Calculated properties

With HSE06, we obtain for a Ge_{Cu} center in 2H-YCuO2 (substitution level 1/8) (remark: doubtful: it includes the strain energy of another functional's geometry) an energy of substitution of 1.42 eV.

Calculations on Ga substituting for Si (site 2 of 3) in SiO2 in C2/m (1 in 12) with MACE-MPA-0 (machine-learned potential) yield an energy of substitution of 4.39 eV.

Calculations on a Sn_{P} center (site 1 of 4) in Ga2PAs in Pm (substitution level 1/8) with HSE06 (remark: doubtful: it includes the strain energy of another functional's geometry) yield an energy of substitution of 2.24 eV.

With r2SCAN, we obtain for a Ge_{Si} center in Sc2Rh5B2Si in P4/mbm (substitution level 1/4) an energy of substitution of 0.52 eV.

Calculations on a Cu_{Ni} center in Ru3Ni intermetallic in P-6m2 (substitution level 1/9) with SevenNet-l3i5 (machine-learned potential) yield an energy of substitution of 0.06 eV.

With r²SCAN+SOC, we obtain for a S_{P} center (site 1 of 3) in Ca2Ir3RhP4 (calcium iridium rhodium phosphide) in C222 (substitution level 1/12) (remark: doubtful: it includes the strain energy of another functional's geometry) an energy of substitution of 0.76 eV.

Calculations on an Au_{Ag} center (4-fold site) in LaAg2Al2 intermetallic in Cmme (substitution level 1/12) with PBEsol yield an energy of substitution of -0.91 eV.

With HSE06, we obtain for an As_{Se} center in MgAl2Se4 (magnesium aluminum selenide) in P-42m (substitution level 1/16) an energy of substitution of 2.04 eV.